Relaxed structures from a DFT study of the etch step (*O)2SiCl2 + Cl2(g) → (*O)SiCl3 + *OCl (Cl2 breaking the Si-O back bond; once the site has reacted with 1 HCl) on α-cristobalite SiO2(101) with 4.9 Cl per nm²

They can include metastable forms, forms that only their symmetry keeps from distorting, and reference structures, such as a clean host or a free molecule. Many lattices were held, and may come from another functional. Learned potentials proposed many of the starting structures, and made any amorphous part.

A slab (11 Cl, 9 H, 56 O and 32 Si atoms), relaxed in r2SCAN+rVV10 with the first 40 atoms held:
108
Lattice="12.8567 0 0 -2.0524 12.6918 0 0 0 25" pbc="T T F"
H 7.08 2.814 6
H 3.353 5.987 6
H -0.375 9.16 6
H 8.755 12.333 6
H 1.73 0.184 6.474
H 10.859 3.357 6.474
H 7.132 6.53 6.474
H 3.405 9.703 6.474
O 5.86 1.102 7.332
O 2.133 4.275 7.332
O 11.262 7.448 7.332
O 7.535 10.621 7.332
Si 6.589 2.542 7.355
Si 2.862 5.715 7.355
Si -0.866 8.888 7.355
Si 8.264 12.061 7.355
Si 2.254 0.294 7.843
O 9.266 0.518 7.774
Si 11.383 3.467 7.843
O 5.539 3.691 7.774
Si 7.656 6.64 7.843
O 1.812 6.864 7.774
Si 3.929 9.813 7.843
O 10.942 10.037 7.774
O 0 2.816 7.898
O 9.129 5.989 7.898
O 5.402 9.162 7.898
O 1.675 12.335 7.898
Si 5.232 0.017 8.345
O 2.383 1.84 8.29
Si 1.505 3.19 8.345
O 11.512 5.013 8.29
Si 10.634 6.363 8.345
O 7.785 8.186 8.29
Si 6.907 9.536 8.345
O 4.058 11.358 8.29
O 7.806 2.577 8.414
O 4.078 5.75 8.414
O 0.351 8.923 8.414
O 9.48 12.096 8.414
Si 5.375 4.892 8.843
Si 1.65 8.066 8.841
Si 10.781 11.241 8.843
Si 9.099 1.709 8.863
O 10.405 2.668 8.873
O 6.681 5.844 8.868
O 2.952 9.024 8.867
O -0.771 12.197 8.868
O 5.203 0.661 9.833
O 1.553 3.908 9.793
O 10.675 6.989 9.832
O 6.977 10.167 9.826
O 5.173 4.272 10.321
O 1.446 7.462 10.32
O 10.606 10.661 10.336
O 8.906 1.102 10.365
O 0.541 2.073 11.25
Si 1.098 3.59 11.303
Si 10.185 6.702 11.341
Si 6.45 9.894 11.333
Si 4.766 0.456 11.364
O 9.496 5.239 11.372
O 5.795 8.416 11.365
O 11.185 0.731 11.626
O 2.124 11.675 11.578
O 3.618 6.956 11.739
O 5.267 10.903 11.729
Si 9.667 1.247 11.789
O 7.331 3.775 11.764
Si 5.858 4.434 11.777
O -0.024 4.64 11.804
Si 2.136 7.599 11.774
O 9.116 7.832 11.767
O -0.067 10.2 11.775
Si -1.572 10.789 11.798
O 3.689 1.539 11.886
H 5.438 11.826 11.95
O 6.212 0.739 12.14
Si 12.65 1.032 12.227
O 6.012 5.982 12.187
O 2.276 9.145 12.216
O 9.681 2.783 12.275
O 2.355 3.739 12.3
Si 8.803 4.133 12.318
O 11.449 6.782 12.343
Si 5.099 7.303 12.288
O 7.735 9.983 12.326
O -1.455 12.333 12.279
Si 1.402 10.483 12.388
Si -0.142 5.903 12.821
O 1.202 6.792 12.81
Si 8.99 9.078 12.795
O 10.362 9.932 12.801
O 8.975 0.305 12.93
Si 3.56 2.831 12.865
O 4.924 3.682 12.853
Cl 6.008 0.881 13.812
Cl -0.294 1.92 14.042
Cl 8.699 4.822 14.213
Cl 4.974 7.882 14.221
Cl 1.257 10.971 14.345
Si 7.121 12.587 14.496
Cl -0.432 5.308 14.724
Cl 8.69 8.375 14.662
Cl 3.124 2.323 14.767
Cl 8.971 11.856 14.858
Cl 5.836 11.128 15.02
Cl 8.92 1.533 15.655
